DFT results

Calculations on a surface Si atom (bonded to 2 F and 2 O; 1.3 Å below the surface's top heavy atom; one of 7 alike) of α-quartz SiO2(0001) with 9.7 F per nm² with PBEsol ΔSCF on r2SCAN+rVV10 geometries (remark: its lab check passed, but had no case like this) yield a Si 2p3/2 XPS binding energy on the vacuum scale with single-line experimental calibration of 110.04 eV and a Si 2p3/2 core-level shift with respect to the substrate line of 0.65 eV.
With HSE06 (relaxed in HSE06), we obtain for oxygen interstitial defect in amorphous In-Ga-Zn oxide of metal composition In:Ga:Zn = 2:3:1 (site whose q = 0 relaxed structure is a peroxide, In–O distances 2.11 and 2.17 Å to one O and 2.12 and 2.12 Å to its partner, n-type limit with E_F at the CBM, ½O2 reservoir) (remark: a learned potential made the glass; not checked against measurements, and a related check on crystals missed; one site in one model) a defect formation energy, q = 0 of 1.31 eV and a defect formation energy, q = -2 of -1.40 eV.
Calculations on a Zn atom (neighbours O at 1.89, 2.02 and 2.07 Å; H at 1.58 Å; nearest metal Zn at 2.86 Å; 1.58 Å from the defect) at interstitial H (charge -1; as H on metal; nearest metals Zn at 1.6 Å, Zn at 1.9 Å, Zn at 2.4 Å, Zn at 2.4 Å and Zn at 2.9 Å) in amorphous InZnO_x (In/Zn = 1/5) with HSE06 ΔSCF on r2SCAN geometries (remark: not checked against measurements; a learned potential made the glass; usually not the lowest form at this charge; without the cell's charged background, about 0.2 eV higher per unit of positive charge) yield a Zn 2p XPS binding energy shift vs. the mean over Zn atoms in the defect-free film of -0.05 eV.
Calculations on Be-doped rock-salt MgO (2 Be replacing Mg in 16 formula units) (one quasi-random cell, (001) film clamped to the lattice of VN, space group P1, pseudocubic axes a ≤ b) with DFT-LDA (remark: the same calculation in r2SCAN+rVV10 missed its lab check; r2SCAN+rVV10 missed a lab check of how strain shifts anatase's soft mode) yield a soft-mode frequency along the a axis of 498 cm-1, a soft-mode frequency along the b axis of 194 cm-1, a soft TO mode frequency for E ∥ c of 360 cm-1, a relative contribution of the soft mode to the lattice dielectric constant along a of 0.06, a relative weight of the soft mode in the phonon part of the permittivity (E ∥ b) of 0.15 and a fractional soft-mode contribution to ε_ion along c of 0.13.
With DFT (r2SCAN), we obtain for H_i-Si_Ga in monoclinic gallium oxide (charge 0, at a 4-fold site of Ga, C1 symmetry, atom: the defect's H, with 1 Si and 1 Ga as neighbours) a Si-H-Ga angle of 109 degrees.
With r2SCAN+rVV10, we obtain for a free-standing (110) film of 16 cation layers cut from polar orthorhombic (Pca21) ZrO2 (polar axis c, bare) (remark: not checked against measurements) a layer-averaged bond length for cation layer 1 (layer 1 outermost, both faces averaged) of 2.075 Å, a layer-averaged bond length for cation layer 2 (layer 1 outermost, both faces averaged) of 2.143 Å, a layer-averaged bond length for cation layer 3 (layer 1 outermost, both faces averaged) of 2.144 Å, a layer-averaged bond length for cation layer 4 (layer 1 outermost, both faces averaged) of 2.148 Å, a layer-averaged bond length for cation layer 5 (layer 1 outermost, both faces averaged) of 2.148 Å and a layer-averaged bond length for cation layer 6 (layer 1 outermost, both faces averaged) of 2.147 Å.
Calculations on an O atom (neighbours Ga at 1.84 Å (which has 4 O), In at 2.19 Å (6 O), In at 2.28 Å (6 O), Zn at 2.35 Å (5 O); 2.68 Å from the defect) at an O vacancy (charge +2; the missing O was bonded to 2 In and 1 Zn; nearest metals Zn at 2.2 Å, In at 2.3 Å, In at 2.7 Å, Zn at 3.2 Å and In at 3.3 Å) in amorphous InGaZnO_x (In/Ga/Zn molar ratio 5/1/3) (1 eV smearing, energy calibration from the experimental ZnO peak position) with LAK with a full core hole on r2SCAN geometries (remark: not checked against measurements; a learned potential made the glass) yield an O K-edge absorption intensity at the top of peak 1 of 2 (as a cross section) of 1.43 Mb and an absolute height of the 2nd of 2 peaks in the oxygen K-edge absorption spectrum of 0.62 Mb.
With hybrid DFT (HSE06), we obtain for W_i in B-tantalum pentoxide (C2/c) (using elemental reference phases for the atomic chemical potentials) (remark: a lower state may be missing; an unsure finite-size correction; a hybrid suits this metal reservoir poorly; not checked against measurements) a ΔH_f (E_F = E_VBM + E_g/2) of -1.91 eV, a stable charge state q at midgap E_F of 6 e and a defect formation energy ΔH_D,q (q = +6, E_F = E_V) of -16.19 eV.
With RPBE on rescaled r2SCAN geometries, we obtain for an unsupported (110) film with a thickness of 0.72 nm, made of scandium trialuminide (Pm-3m) (5 atomic layers, Al-terminated on both sides, ordered F adlayer of 4.2 atoms/nm² on the top surface, T = 300 K, transport along [001]) (remark: not checked against measurements) a width-normalized ballistic conductance of 6.24 G₀/nm, a ballistic conductance per unit cross-sectional area of 0.662 ×10¹⁵ S/m², a (G_bal/A)/(G_bal/A)_bulk of 1.15, a (σ/τ)/(σ/τ)_bulk at equal constant τ of 0.788 and a ballistic conductance relative to the clean film along the same crystal direction of 0.854.
With RPBE, we obtain for the Σ77 (8-23)[11-2] symmetric tilt grain boundary in CsCl-type RuAl (remark: not checked against measurements) a grain boundary energy of 1.608 J/m^2.
With PBE0-D3(BJ)/SMD//B3LYP-D4, we obtain for the Si–H oxidation reaction between Si(OH)2F-H and CH3C(O)OOH in water (reactants plus 3 explicit H2O, etchant conc. 1 M, multistep oxidative route) (remark: this method missed its lab check) a complexation free energy at 25 °C (reactant complex minus separated reactants) of 10.4 kJ mol⁻¹, a ΔG_TS1 referenced to the separate reactants (Si–O bond making and H transfer, T = 25 °C) of 41.9 kJ mol⁻¹, a G(adduct intermediate) − G(separated reactants) at 25 °C of 39.2 kJ mol⁻¹, a G(TS2) − G(separated reactants) at 25 °C (TS2: H–O formation, Si–H and O–O cleavage) of 71.1 kJ mol⁻¹ and a relative Gibbs energy of the post-reaction complex (25 °C, separated reactants as zero) of -436.5 kJ mol⁻¹.
With PBE0-D3(BJ) on r2SCAN+rVV10 geometries, we obtain for one CO molecule in amorphous SiBCN with 8 at.% H (Si28B24N54C8H10 model) (remark: not checked against measurements; the glass is a bond-switching model; for the intact gas, which may also react with the glass; may be too low, as a cell with no path isn't counted; in some cells counted from a lower form of the glass) a median migration energy E_m of 4 model cells (deepest site to the peak of the lowest-barrier path across the glass) of 1.39 eV.
Calculations on a C atom (in C6H15InN; bonded to 3 H and In) of reacted (3-dimethylaminopropyl)dimethylindium (split into C6H15InN (on O) and CH3 (on In)) on InGaZnO4 (amorphous, bare surface) (surface coverage 0.86 nm⁻²) with r2SCAN ΔSCF on r2SCAN+rVV10 geometries (remark: not checked against measurements; one small patch, and a learned potential made the glass; other products may be lower) yield a core-level C 1s binding-energy shift (relative to C bonded to 3 H and In in gaseous InMe2(dmp)) of 0.87 eV, an initial-state part of the C 1s shift (relative to C bonded to 3 H and In in gaseous InMe2(dmp)) of 1.90 eV and a final-state (screening) part of the C 1s shift (relative to C bonded to 3 H and In in gaseous InMe2(dmp)) of -1.03 eV.
Calculations on LiRhGa2 (Fm-3m) (r2SCAN structure) with PBEsol + Boltzmann transport with a constant mean free path (remark: not checked against measurements) yield an orbital MR (B ⊥ I, Bλ = 100 T nm, three-axis average) of 0.50 %, an orbital MR (B ⊥ I, Bλ = 1000 T nm, three-axis average) of 17 %, a three-axis-averaged longitudinal orbital magnetoresistance at Bλ = 100 T·nm of 0.27 % and a three-axis-averaged longitudinal orbital magnetoresistance at Bλ = 1000 T·nm of 10 %.
With r2SCAN+rVV10, we obtain for tris(N,N'-diisopropylformamidinato)indium adsorbed on bare Cu(111) (molecular adsorption, coverage 0.67 nm⁻²) a deformation energy of the substrate of 0.01 eV, an E(adsorbate in adsorbed geometry) − E(relaxed free adsorbate) of 0.43 eV, an interaction energy (E_int) of the distorted fragments, adsorbate and surface of -1.96 eV and a non-local dispersion part of the adsorption energy of -1.28 eV.
Calculations on gaseous Mo(CO)6⁻ (doublet, anion of: hexacarbonylmolybdenum) with ωB97X-D3(BJ) yield a length of the shortest bond between central Mo and ligand C of 1.968 Å, a longest Mo–C distance from the central atom to a ligand of 2.347 Å, a smallest angle subtended at molybdenum by two bonded carbon atoms of 79 degrees and a largest ∠C–Mo–C of 175 degrees.
With HISS, we obtain for a •N≡Si2Ga center near the Si3N4 interface with polar GaN surfaces (1.3 Å into the amorphous Si3N4 from interface 1, the Ga face, (0001), of GaN against Si3N4, total charge 0, reaction: N-H + H′2 → N-H′ + HH′) (remark: one path at one site in one model; an end point may not be fully relaxed; the path dips below its end; not checked against measurements) an energy difference between final and initial states, E_f − E_i of 0.00 eV.
With rev-vdW-DF2, we obtain for solid C8H12O8Si (SMILES CC(=O)O[Si](OC(C)=O)(OC(C)=O)OC(C)=O) (P-421c phase, molecular solid, 2 formula units in each primitive cell) an average Si-O bond distance of 1.656 Å, a closest intermolecular O···H contact of 2.30 Å, a min. intermol. C-C dist. of 3.56 Å and a closest intermolecular O···C contact of 3.35 Å.
Calculations on Ni_Al in Ni5Al3 (Cmmm) (4-fold m2m site, setting with a < b) with r2SCAN + dilute-defect thermodynamics (remark: not checked against measurements) yield an effective formation energy at 300 °C in the stoichiometric crystal of 1.00 eV, an effective formation energy at 300 °C with 0.2 at.% excess Al of 1.44 eV and an effective formation energy at 300 °C with 0.2 at.% excess Ni of 0.57 eV.
Calculations on an ordered monolayer of the alcohol C12H26O (R-OH → RO* + ½ H2, R = dodecyl) on unmodified molybdenum (110) (molecules packed at 3.58 per nm², 1 to a cell) with r2SCAN+rVV10 on rev-vdW-DF2 geometries (remark: this kind of calculation missed its lab check; such changes were mostly too negative) yield a work-function modification Δϕ due to the coating of -1.73 eV.
With hybrid DFT (HSE06), we obtain for interstitial Cl in amorphous In-Zn oxide (In:Zn = 5:1) (at a site where it rests at charge -1 as a chloride ion, with Cl bonded to In at 2.45 Å, In at 2.56 Å, Fermi level at the conduction band minimum, against ½Cl2) (remark: a learned potential made the glass; not checked against measurements; one site in one model) a defect formation energy, q = -1 of -0.27 eV.
With DFT (r2SCAN), we obtain for interstitial Si in zinc-blende AlAs (F-43m) (remark: the guest may have taken a host atom's site) a QTAIM charge of the Si atom with the defect in the +4 charge state of 1.15 e.
With DFT (r2SCAN), we obtain for zinc on the tungsten sublattice at the γ_us configuration for (112) slip by 1/2[11-1] in tungsten (Im-3m) a Bader charge on Zn at the site closest to the fault plane of -0.14 e, a d_NN(Zn), site closest to fault plane of 2.682 Å, a Bader charge of Zn far from the fault of 0.00 e, a nearest-neighbor distance of Zn far from the fault of 2.764 Å and a relaxation volume far from the fault of -1.7 Å^3.
Calculations on a cluster of 2 Co atoms on a WSe2 monolayer (no reaction with the surface) with HSE06+D3(BJ)//r2SCAN+rVV10 (remark: the same calculation in r2SCAN+rVV10 missed its lab check; an atom lies within the surface; rests on an intact structure that is metastable against reacting with the surface; the flat form isn't level) yield an energy of the heaped or upright form less the flat-lying form of -0.42 eV.
With PBE0-D3(BJ)/SMD//B3LYP-D4, we obtain for Ge–O bond cleavage in GeF3-OSiH3 (a cluster model of SiGe oxide) by aqueous OH⁻ (1 M etchant, 3 more waters treated explicitly, associative channel) (remark: this method missed its lab check) a complexation free energy at 25 °C (reactant complex minus separated reactants) of 40.5 kJ mol⁻¹, a G_rel of the 1st intermediate (adduct, T = 25 °C, referenced to separated reactants) of -110.8 kJ mol⁻¹, a Gibbs free energy of TS2 (Ge–O bond formation) relative to the separated reactants at 25 °C of -93.5 kJ mol⁻¹, a ΔG of the second intermediate vs. separated reactants (adduct, 25 °C) of -108.5 kJ mol⁻¹, a Gibbs free energy of TS3 (2 H transfers) relative to the separated reactants at 25 °C of -81.7 kJ mol⁻¹ and a ΔG(INT3, adduct) vs. separated reactants at 25 °C of -91.2 kJ mol⁻¹.
Calculations on cleavage along a (0001) plane doped with S at Co sites in cobalt (P63/mmc) (S areal density 4.78 nm⁻², i.e. 1 per 4 in-plane primitive cells, uncharged cell, interlayer spacing 1.98 Å at the cut) with r2SCAN+rVV10 on rescaled PBEsol geometries (remark: the same calculation in PBEsol missed its lab check) yield a change in relaxed ideal work of fracture per S atom (energy at the new surface minus that in the bulk, negative if embrittling) of -2.13 eV and a relative change in relaxed cleavage energy compared with the pristine crystal of -31.8 %.
Calculations on the reaction Ge2H6(g) → GeH3* + GeH3* (dissociative adsorption) at two top atoms that surface each other across a trough (bare Si and bare Si) on Si(110) surface with its remaining dangling bonds terminated by H (cell cross-section 1.25 nm² parallel to the surface) with HSE06-D3(BJ)//r2SCAN+rVV10 (remark: not checked against measurements) yield an E_ads before reaction (negative = bound) of -0.53 eV and a reaction energy ΔE, separated reactants → product of -2.61 eV.
With transition-state theory on PBE0-D3(BJ), we obtain for the gas-phase reaction In(OiPr) → In(OH) + propene (remark: not checked against measurements) a log10 of the HPL rate constant k∞ in s⁻¹ at 200 °C of -14.7, a log10 of the HPL rate constant k∞ in s⁻¹ at 300 °C of -9.7 and a log10 of the HPL rate constant k∞ in s⁻¹ at 400 °C of -6.2.
Calculations on Mo((CH3)3CN) adsorbed on Si-terminated Mo5Si3(110) with r2SCAN+rVV10//rev-vdW-DF2 (remark: the same calculation in rev-vdW-DF2 missed its lab check) yield an energy of formation from Mo(s), CH4(g), NH3(g) and H2(g) of 2.97 eV.
Calculations on the gas-phase reaction PtCl2 → PtCl + Cl with a collision-limit estimate on CCSD(T)//PBE0-D3(BJ) (remark: not checked against measurements; spin-orbit coupling is treated only roughly; the program warned about an electronic state) yield a log10 k_∞ (s⁻¹), upper bound, 200 °C of -20.7, a log10 k_∞ (s⁻¹), upper bound, 300 °C of -14.2 and a log10 k_∞ (s⁻¹), upper bound, 400 °C of -9.5.
Calculations on Ga-site-doped GaN (P63mc, [Mg]/([Mg]+[Ga]) = 2.78%, N_Mg = 1.2×10²¹ cm⁻³) (regularly spaced neutral dopants, constrained to the pristine r2SCAN cell, no SO coupling) with HSE06 on r2SCAN geometries (remark: this method missed its lab check) yield an increase in the optical gap ΔE_g,opt of 0.251 eV, a m*_opt (holes) of 1.38 m₀ and an unscreened Drude plasma energy of 1.11 eV.
Calculations on interstitial O in amorphous In-Zn-O with an In/Zn atomic ratio of 2/1 (site forming a peroxide O–O dimer in charge state 0, first O bound to In (2.11, 2.23 Å), second to Zn (1.97 Å) and In (2.20 Å), Fermi energy at the conduction band edge, with respect to ½O2) with DD-PBE0 (remark: a learned potential made the glass; not checked against measurements, and a related check on crystals missed; one site in one model) yield a defect formation energy, q = 0 of 0.70 eV and a defect formation energy, q = -2 of -0.59 eV.